Calculated properties

According to r2SCAN+rVV10, against HSE06's band edges, the nickel interstitial (Ni$_\text{i}$) in monoclinic Hg$_2$MgTe$_3$ (No. 9) has a depth of the donor charge transition level from the CBM of 0.17 eV and a depth ΔE of the deepest defect level from the closer of E$_c$ and E$_v$ of 0.17 eV.